Simulation summary

Within B3PW91, Ga$_2$Ru (Fddd, no. 70) is found to have a calculated E$_g$ of 0.97 eV. When Ga2Ru (Fddd) is measured, the band gap is 0.42 eV. AlCa$_2$Si$_3$Zn$_4$ (C222, no. 21) was studied in HSEsol, where its calculated E$_g$ equals 0.00 eV.